DFT results

Cd impurity in Cu at T = 550 K
functional: r²SCAN
Gibbs free energy of grain boundary segregation: -0.513 eV
solute segregation energy at the strongest trapping site: -0.812 eV
misfit volume ΔV: 8.48 Å³

epsilon-NiIn
functional: r²SCAN
D_calc: 8.46 g cm⁻³
energy relative to the most stable decomposition products: -33 meV/atom
cohesive energy (E_coh): 3.75 eV atom⁻¹
density of states at the Fermi level: 0.42 per eV per atom

CaS(100)/ZnAl2O4(100) junction
functional: r2SCAN+rVV10 with HSE06 band edges
VBO (CaS relative to ZnAl2O4): 2.03 eV
CBO (CaS relative to ZnAl2O4): -0.614 eV

Fm-3m K2S(111) on Fm-3m Na2Te(111)
functional: r2SCAN+rVV10
work of separation: 0.566 J m-2
shortest interatomic distance across the interface: 2.74 Å
interface dipole: -0.878 eV

monoclinic MoTe2(001)/BaMg2Sb2(10-11)
functional: r2SCAN+rVV10
remark: this method failed a lab check: work of separation
work of separation: 0.388 J m-2

MgAl2Te2O10 [No. 136], partner: Ag(001)
functional: r²SCAN
work of adhesion at the interface with Ag(001) calculated with the r2SCAN functional: 1.03 J m-2
wetting ratio Wad/2γ with Ag(001) (r²SCAN): 0.52
interfacial energy with Ag(001) (r2SCAN): 1.64 J m-2

RhF3(01-12)/TeO3(01-12)
functional: r2SCAN+rVV10
work of separation: 2.78 J m-2
shortest interatomic distance across the interface: 1.96 Å
interface dipole: -0.212 eV

Ge0.21875Si0.78125–Ge0.5Si0.5 heterointerface, pseudomorphic on Ge0.5Si0.5(001)
functional: HSE06+SOC
CBO (Ge0.5Si0.5 relative to Ge0.21875Si0.78125): 0.259 eV
VBO (Ge0.21875Si0.78125 relative to Ge0.5Si0.5): -0.161 eV
calculated energy gap of Ge0.21875Si0.78125: 0.870 eV
calculated energy gap of Ge0.5Si0.5: 0.968 eV

Gd2O3(110)/Mg2Ge(110)
functional: r2SCAN+rVV10
work of separation: 1.19 J m-2
shortest interatomic distance across the interface: 1.97 Å
interface dipole: -2.21 eV

YPO4(100)/SrGd2O4(100) junction
functional: r2SCAN+rVV10 with HSE06 band edges
remark: 4f levels left out
VBO (YPO4 relative to SrGd2O4): -1.75 eV
CBO (YPO4 relative to SrGd2O4): 1.04 eV

β-Ga1.75Al0.25O3–β-Ga0.75Al1.25O3 heterointerface, pseudomorphic on β-AlGaO3(001)
functional: a dielectric-dependent hybrid+SOC
CBO (β-Ga0.75Al1.25O3 relative to β-Ga1.75Al0.25O3): 1.01 eV
calculated energy gap of β-Ga1.75Al0.25O3: 5.45 eV
calculated energy gap of β-Ga0.75Al1.25O3: 6.64 eV

hexagonal Co(10-11) on top of ZnCl2(100)
functional: r2SCAN+rVV10 with HSE06 band edges
remark: this method failed a lab check: a barrier's change between two metals on one substrate
n-type Schottky barrier height: 1.89 eV
p-type Schottky barrier height: 3.68 eV

ZrTe(10-11)/CaO(100), coincidence cell 2
functional: r2SCAN+rVV10
shortest interatomic distance across the interface: 2.15 Å
interface dipole: 2.63 eV

Zr9O10 [No. 8]
functional: r²SCAN
D_calc: 6.87 g cm⁻³
energy relative to the most stable decomposition products: 38 meV/atom
cohesive energy (E_coh): 7.19 eV atom⁻¹

BaSe(100)/Ca4Sb2O(001) junction
functional: r2SCAN+rVV10 with HSE06 band edges
VBO (BaSe relative to Ca4Sb2O): -1.64 eV
CBO (BaSe relative to Ca4Sb2O): -0.340 eV

MoSeS on PtS2
functional: r2SCAN+rVV10
adhesion energy: 16.1 meV/Å²
interlayer distance: 3.35 Å
interface dipole: 0.00333 eV

Hf6PtSb2 [No. 189], (11-21) face
functional: r²SCAN
surface energy σ: 1.71 J m-2

hexagonal BN(0001)/CaAgAs(10-10)
functional: r2SCAN+rVV10
work of separation: 0.532 J m-2
shortest interatomic distance across the interface: 2.70 Å
interface dipole: -0.789 eV

cubic C(110)/trigonal SiO2(01-11)
functional: r2SCAN+rVV10
shortest interatomic distance across the interface: 1.40 Å

TiO2(100) [P42/mnm]/BaGeO3(001)
functional: r2SCAN+rVV10
work of separation: 1.12 J m-2
shortest interatomic distance across the interface: 1.96 Å
interface dipole: 3.35 eV

F-43m TiCoSb(110) on Pm-3m Ca3PN(110)
functional: r2SCAN+rVV10 with HSE06 band edges
VBO (TiCoSb relative to Ca3PN): -0.407 eV
CBO (TiCoSb relative to Ca3PN): -0.626 eV

Cmc21 Bi2GeO5(100) on Pm-3m SrMnO3(100)
functional: r2SCAN+rVV10
work of separation: 2.47 J m-2
shortest interatomic distance across the interface: 1.86 Å
interface dipole: -0.189 eV

Rh on a SiGe(100) substrate
functional: r²SCAN
interface energy per unit area: -2.77 J m-2

F-43m ZnS(110) on Immm CsS(011)
functional: r2SCAN+rVV10 with HSE06 band edges
VBO (ZnS relative to CsS): -2.69 eV
CBO (ZnS relative to CsS): -1.99 eV